Ta2Mo3S10, neutral S vacancy (VS) (site 1 of 5) in a sheet, 30-atom host supercell
functional: r²SCAN
height difference Δz between the highest and lowest atoms: 3.259 Å
mean radial shift ⟨Δr⟩ of the defect's first neighbours (negative if inward): 0.172 Å
displacement d_max of the most displaced host atom: 0.377 Å

calcium hydride iodide (CaHI), Sr substitutional on Ca (SrCa) in a sheet, 25% Sr-doped
functional: HSE06
height difference Δz between the highest and lowest atoms: 5.725 Å
mean dopant–neighbour distance over the 4 closest atoms: 2.482 Å
change in the in-plane area per atom: 3.192 %

PtV2Te6, neutral Te vacancy (Vac_Te) (next to 1 Pt and 2 V) in a sheet, 27-atom host supercell
functional: r²SCAN
height difference Δz between the highest and lowest atoms: 3.773 Å
mean radial shift ⟨Δr⟩ of the defect's first neighbours (negative if inward): 0.165 Å
displacement d_max of the most displaced host atom: 0.259 Å

Sn2PtS4Se2, neutral Se vacancy (next to 1 Pt and 2 Sn) in a sheet, 27-atom cell
functional: HSE06
height difference Δz between the highest and lowest atoms: 3.346 Å
mean radial shift ⟨Δr⟩ of the defect's first neighbours (negative if inward): 0.078 Å
displacement d_max of the most displaced host atom: 0.566 Å